At the r²SCAN+rVV10 level, a surface Ga atom (bonded to 2 As, and to O of the adsorbate; 0.5 Å below the adsorbate-free surface's top heavy atom) beside reacted H2O2 (split into H2O (on Ga) and O (on As and Ga)) on clean GaAs(110) surface (surface concentration Γ = 0.74 nm⁻²) (remark: other products may be lower) shows a shortest bond length Ga-As of 2.37 Å, a longest bond length Ga-As of 2.39 Å and a bond length Ga-O (to the adsorbate) of 1.82 Å.